DFT results

HSE06 + spin-orbit coupling run on pyrite-type palladium diarsenide finished: undoped Seebeck coefficient (300 K) = 14 μV/K, undoped Seebeck coefficient (600 K) = 25 μV/K, undoped Seebeck coefficient (900 K) = 30 μV/K
r2SCAN + spin-orbit coupling run on YPS (space group #62) (remark: The undoped crystal's own electrons and holes change the coefficient by 10 μV/K or more up to 10¹⁹ per cm³ at 600 K and up to 10²⁰ at 900 K, and the second set's often at heavier doping and lower temperature too. Those values, of which some even have their sign reversed, hang on the gap, and on giving electrons and holes the same relaxation time. r2SCAN usually makes a gap too narrow. HSE06 gives these bands a gap of 0.89 eV) finished: undoped Seebeck coefficient (300 K) = -554 μV/K, undoped Seebeck coefficient (600 K) = -335 μV/K, undoped Seebeck coefficient (900 K) = -255 μV/K
r2SCAN + spin-orbit coupling run on Pt5AlP (space group #123) (remark: The undoped crystal's own electrons and holes change the coefficient by 10 μV/K or more up to 10²⁰ per cm³ at 300 K, up to 10²¹ at 600 K and up to 10²¹ at 900 K, and the second set's often at heavier doping and lower temperature too. Those values, of which some even have their sign reversed, hang on the overlap, and on giving electrons and holes the same relaxation time. r2SCAN can close a real gap. HSE06 gives these bands no gap) finished: undoped Seebeck coefficient (a, 300 K) = 0 μV/K, undoped Seebeck coefficient (a, 600 K) = 1 μV/K, undoped Seebeck coefficient (a, 900 K) = 1 μV/K, undoped Seebeck coefficient (c, 300 K) = -4 μV/K, undoped Seebeck coefficient (c, 600 K) = -7 μV/K, undoped Seebeck coefficient (c, 900 K) = -12 μV/K
HSE06 + spin-orbit coupling run on Au2SbS2 (space group C2/m) finished: undoped Seebeck coefficient (600 K) = -690 μV/K, undoped Seebeck coefficient (900 K) = -502 μV/K